bare monoclinic ZrO2(-111), surface Zr atom (bonded to 6 O and H; 0.9 Å below the adsorbate-free surface's top heavy atom) beside intact adsorbed SiH2(NEt2)2, coverage 0.75 per nm²
functional: r2SCAN ΔSCF on r2SCAN+rVV10 geometries
remark: its lab check passed, but had no case like this; less sure for a transition metal in a compound
core-level Zr 3d5/2 binding-energy shift (relative to the substrate's own line): -0.31 eV
initial-state part of the Zr 3d5/2 shift (relative to the substrate's own line): -0.36 eV
final-state (screening) part of the Zr 3d5/2 shift (relative to the substrate's own line): 0.05 eV